DFT results

formula & symmetry & theory & result \\
\hline
Ba4IrPt & R-3m & r²SCAN & average volume per atom 45.0 Å³ per atom \\
AuMgLaBaO$_{6}$ & No. 146 & r²SCAN & average volume per atom 13.0 Å³ per atom \\
NbAgO$_{3}$(0001) surface & No. 148 & r²SCAN & E$_{vac}$ − E$_{VBM}$ 5.50 eV \\
ZrW2O8 & C2/c & vdW-DF3-opt2 & enthalpy of formation -2.61 eV per atom \\